First-principles data

Calculations on a (100) slab of Ni3Cr in I4/mmm (5.2 Å thick film) with revPBE (remark: not the ground state) yield an electronic density of states near the Fermi level (within about 0.2 eV) of 1.471 states/eV per atom, a spin polarization near E_F of 32.78 % and a maximum atom-resolved spin moment of 3.194 Bohr magnetons. Calculations on a (001) film of Co (about 12 Å thick, with Fe for the outermost Co) with WC yield an electronic density of states near the Fermi level (within about 0.2 eV) of 1.240 states/eV per atom, a spin polarization near E_F of -70.39 % and a maximum atom-resolved spin moment of 2.780 Bohr magnetons. With rev-vdW-DF2, we obtain for MoHf in Cmmm an electronic density of states near the Fermi level (within about 0.2 eV) of 1.045 states/eV per atom and a mean Fermi velocity ⟨v_F⟩ of 5.387 10⁵ m/s. With r2SCAN+rVV10, we obtain for GaAgSeTe in Cm an electronic density of states near the Fermi level (within about 0.2 eV) of 0.378 states/eV per atom and a mean Fermi velocity ⟨v_F⟩ of 7.139 10⁵ m/s. Calculations on a (110) slab of Cu2AgWTi in I4mm (5.7 Å thick film) with GGA-PBEsol yield an electronic density of states near the Fermi level (within about 0.2 eV) of 1.218 states/eV per atom. With GGA-PBEsol, we obtain for a (100) slab of orthorhombic molybdenum digermanide (9.5 Å thick film) an electronic density of states near the Fermi level (within about 0.2 eV) of 0.585 states/eV per atom. Calculations on a (001)-cut slab of ThSb (thorium monoantimonide) (thickness ~13 Å, Bi replacing the outermost Sb atoms) with rev-vdW-DF2 yield an electronic density of states near the Fermi level (within about 0.2 eV) of 0.764 states/eV per atom. With r²SCAN, we obtain for the (001) surface of CoCu2 in I4/mmm (22.0 Å film) an electronic density of states near the Fermi level (within about 0.2 eV) of 0.659 states/eV per atom, a spin polarization near E_F of -57.50 % and a maximum atom-resolved spin moment of 1.851 Bohr magnetons. Calculations on a (010) slab of NbTa2CN2 in Amm2 (9.1 Å thick film) with BLYP yield an electronic density of states near the Fermi level (within about 0.2 eV) of 0.506 states/eV per atom. Calculations on the (100) surface of ScVB2 in Pmn21 (9.2 Å film) with GGA-PBEsol yield an electronic density of states near the Fermi level (within about 0.2 eV) of 0.562 states/eV per atom. With DFT-LDA, we obtain for the (001) surface of rock-salt HfN in Fm-3m (9.0 Å film) an electronic density of states near the Fermi level (within about 0.2 eV) of 0.454 states/eV per atom. With GGA-PBE, we obtain for a (100) slab of TiWO4 in I-4m2 (7.9 Å thick film) (remark: doubtful) an electronic density of states near the Fermi level (within about 0.2 eV) of 0.149 states/eV per atom. With BLYP, we obtain for a (111) slab of AlZr3 in Pm-3m (10.1 Å thick film) an electronic density of states near the Fermi level (within about 0.2 eV) of 1.508 states/eV per atom. Calculations on a (111) slab of fcc copper (16.5 Å thick film) with LDA (VWN) yield an electronic density of states near the Fermi level (within about 0.2 eV) of 0.310 states/eV per atom. Calculations on a (11-20) slab of CoPtOSe in R3m (7.9 Å thick film) with GGA-PBE yield an electronic density of states near the Fermi level (within about 0.2 eV) of 0.657 states/eV per atom. Calculations on the (010) surface of AuCuSn8 in C222 (17.4 Å film) with r²SCAN (remark: doubtful) yield an electronic density of states near the Fermi level (within about 0.2 eV) of 0.452 states/eV per atom. Calculations on NiCo2Si6 in Immm with GGA-PBE yield an electronic density of states near the Fermi level (within about 0.2 eV) of 0.236 states/eV per atom. Calculations on a (0001) slab of Ni2Al3 in R-3m (9.9 Å thick film) with GGA-PBEsol yield an electronic density of states near the Fermi level (within about 0.2 eV) of 0.464 states/eV per atom. Calculations on a (100)-cut slab of ordered W0.6Mo0.4 (thickness ≈ 13 Å, indexed as {211} in the underlying cubic cell, Ta substituted for the outermost W) with PBE+SOC yield an electronic density of states near the Fermi level (within about 0.2 eV) of 0.719 states/eV per atom. Calculations on a (001) slab of cubic dititanium carbide (6.5 Å thick film) with GGA-PBEsol yield an electronic density of states near the Fermi level (within about 0.2 eV) of 0.789 states/eV per atom. With vdW-DF2, we obtain for a (111) slab of L12 Au3Pd (4.7 Å thick film) (remark: doubtful) an electronic density of states near the Fermi level (within about 0.2 eV) of 0.551 states/eV per atom. Calculations on a (100) slab of CuNiCoRu in I-4m2 (7.1 Å thick film) with GGA-PBE yield an electronic density of states near the Fermi level (within about 0.2 eV) of 1.599 states/eV per atom. With GGA-PBEsol, we obtain for a (11-20) slab of RuW in R-3m (4.1 Å thick film) an electronic density of states near the Fermi level (within about 0.2 eV) of 1.014 states/eV per atom. Calculations on a (010) slab of Al2Ni2CoTi in Amm2 (8.3 Å thick film) with GGA-PBEsol yield an electronic density of states near the Fermi level (within about 0.2 eV) of 0.582 states/eV per atom.